compound  space group  system  method  remark  result
InGa2BAs3P  Cm  -  DFT (LDA)  doubtful: it includes the strain energy of another functional's geometry  heat of formation -0.08 eV per atom
monoclinic ZnMgSi₂P₄  Cm  -  hybrid DFT (HSE06)  -  calculated VBM–CBM gap 1.12 eV
rock salt chromium monocarbide  -  under biaxial strain of +0.8% in the (110) plane  DFT (PBEsol)  without LO-TO splitting  ω_max(Γ) 492 cm^-1
trigonal Bi₃Ni₄PTe₄  P3m1  -  optB88-vdW  doubtful: it includes the strain energy of another functional's geometry  heat of formation -0.13 eV per atom
tetragonal In₆Ir  P4/mmm  -  PET-MAD-S 1.6 (machine-learned potential)  -  lowest optical-branch frequency at the BZ center (negative for an imaginary mode) 26.23 cm^-1
GeSiC2  R3m  +3.6% shear strain between [1-100] and [0001]  LAK  -  calculated smallest valence-to-conduction band gap at the same k-point 2.394 eV
chalcopyrite CdSnAs2  I-42d  +1% uniaxial strain along [110]  DFT (LDA)  -  V/N 27.3 Å^3/atom
NaHgBiBr3Cl3  P1  -  DFT (r2SCAN)  without LO-TO splitting  ω_max(Γ) 247 cm^-1